Simulation summary

Within HISS, substitutional Zn on the Si site in 4H-SiC (at the h site of Si, total magnetic moment 1 μ_B for q = -1 and 0 μ_B for q = -2) (remark: such barriers missed their lab check, and real ones can be far lower) is found to have a ΔEb for electron capture, q = -1 (classical, from potential energy curves along the configuration coordinate) of 1.06 eV, an Eb (Marcus), electron capture, q = -1 of 1.44 eV and a non-radiative hole-capture barrier by Marcus theory, starting from charge state -2 of 0.56 eV.
Within DD-r²SCAN, Se on O's site in beta-Ga2O3 (C2/m) (on the O site with 4 Ga neighbours at a mean 2.01 Å, net spin 1 μB at charge +5 and 0 μB at charge +4) (remark: it has rearranged away from the named sites; one charge is never the lowest (negative U); an unsure charge correction; from an extrapolated curve; such barriers missed their lab check, and real ones can be far lower) is found to have a ΔEb for electron capture, q = +5 (classical, from potential energy curves along the configuration coordinate) of 1.13 eV.
Within DD-r²SCAN, substitutional Mg on the Si site next to an interstitial H atom in beta-Si3N4 (spin state with total moment 1 μB for defect charge 0 and 0 μB for defect charge -1, metastable form of the defect at charge -1) (remark: from an extrapolated curve; such barriers missed their lab check, and real ones can be far lower) is found to have a classical hole capture barrier at charge -1 from the configuration coordinate diagram of 0.13 eV.
Al at a substitutional site next to an interstitial C atom in diamond cubic Si (spin state with total moment 1 μB for defect charge 0 and 0 μB for defect charge -1, metastable form of the defect at charge -1) was studied in HSE06 (remark: such barriers missed their lab check, and real ones can be far lower), where its ΔEb for electron capture, q = 0 (classical, from potential energy curves along the configuration coordinate) equals 0.05 eV, its Eb (Marcus), electron capture, q = 0 equals 0.04 eV and its non-radiative hole-capture barrier by Marcus theory, starting from charge state -1 equals 1.76 eV.